According to PET-MAD-S 1.6 (machine-learned potential), the (010) surface of La2S3 in C2/m (12.6 Å film) has a surface energy of 0.49 J/m2.
At the hybrid DFT (HSE06) level, a lanthanum-for-strontium substitution (6-fold site) in Sr3Ga2As4 in C2/c (1 in 12) (remark: doubtful: it includes the strain energy of another functional's geometry) shows a substitution energy of 0.32 eV.
At the r2SCAN+SOC level, a neutral Sr vacancy in SrPd2Ga3 in P6/mmm (36-atom cell, from the pure elements) (remark: doubtful: it includes the strain energy of another functional's geometry) shows a formation energy of 3.27 eV.
According to BLYP, a (0001) film of MgAg3 (about 7 Å thick, with Cu for the outermost Ag) has a work function of 3.42 eV.
At the vdW-DF3-opt2 level, Cu2AgAl3 in P4/mmm shows a density of states within about 0.4 eV of the Fermi level of 0.310 states/eV per atom.
According to DFT (PBEsol), a manganese-for-iridium substitution in CrIr3 in Pm-3m (1 in 24) (remark: doubtful) has a density of states within about 0.4 eV of the Fermi level of 0.771 states/eV per atom, a spin polarisation near the Fermi level of 36.00 %, a net spin moment of the cell of 7.587 μB and a largest spin moment on one atom of 2.327 μB.
At the DFT (PBEsol) level, a (11-20) film of TaMo2C (about 8 Å thick (on the ordered crystal's own axes), with W for the outermost Mo) shows a work function of 4.22 eV.
At the PET-OMat-S (machine-learned potential) level, a (100) slab of Sr2CuCrO3S in P4/nmm (7.7 Å film) shows a surface energy of 0.77 J/m2.